DFT results

Ca2Au3AlGe4 (P-4m2) by r2SCAN meta-GGA => shortest Au–Ge distance 2.48 Å, shortest Al–Ge distance 2.63 Å, shortest Ca–Au distance 3.21 Å
Ba3ZrS5 (I4/mcm) by HSE06 hybrid DFT => calculated minimum direct band gap 2.34 eV, calculated band gap in the presence of spin-orbit coupling 2.34 eV